Calculated properties

At the GGA-PBEsol level, ordered LiCl0.75Br0.25 in R-3m shows a conduction-band effective mass of 0.40 m0.
According to GGA-PBE, Rb_Ba in BaAgBi in P63/mmc (on 1 of 8 sublattice sites) (remark: doubtful: it includes the strain energy of another functional's geometry) has a substitution energy E_sub of 1.54 eV.